Computed values

According to r²SCAN+rVV10, the 180° domain wall on (100) in polar orthorhombic (Pca21) HfO2 (with the tetragonal pattern kept and the polar layers in register, at +2% biaxial strain across the polar axis) has a mean bond length of Hf (inside a domain) of 2.163 Å, a mean bond length of Hf (at the wall) of 2.160 Å and a mean bond length of Hf (at the moving wall's transition state) of 2.175 Å.